Calculated properties

PBEsol gives LiAgB₂O₄ (No. 82) a bulk modulus of 183 GPa.